1. (10-14)-oriented Sc2BiSe surface [R-3m]: r²SCAN work function 3.54 eV
2. Y2Rh3Ge [R-3m], (11-26) surface: r²SCAN work function 3.57 eV
3. (2 1 0)-oriented HfZr2O surface [Pnna]: r²SCAN work function 3.73 eV
4. Pt3Cu2 [R-3m], (0001) surface: r²SCAN work function 5.73 eV
5. (0 1 0)-oriented YHf3Ir2 surface [Pmc21]: r²SCAN work function 3.03 eV
6. (2 1 1)-oriented LaAu4 surface [I4/mmm]: r²SCAN work function 4.14 eV
7. (1 3 1)-oriented NbZn5 surface [Cmmm]: r²SCAN work function 4.40 eV
8. (1 1 4)-oriented U3Fe4Ge4 surface [Immm]: r²SCAN work function 3.66 eV
9. Fe2Co4GaSi [R-3m], (01-18) surface: r²SCAN work function 4.73 eV
10. (10-10)-oriented Ti2HgN surface [P63/mmc]: PBEsol work function 4.05 eV
11. ZrTaNi6 [Pmma], (100) surface, no spin: r²SCAN work function 4.65 eV
12. (1 1 1)-oriented MoRhP surface [Pnma]: r²SCAN work function 4.53 eV
13. (1 0 5)-oriented BaNi2Ge2 surface [I4/mmm], without spin polarization: r²SCAN work function 2.87 eV
14. BiBe26Se27 [F-43m], (110) surface: r²SCAN work function 4.84 eV
15. (1 1 1)-oriented L12 CuAu3 surface: r²SCAN work function 5.06 eV
16. (1 1 1)-oriented U2Ge3Si3 surface [Pmmm]: r²SCAN work function 3.88 eV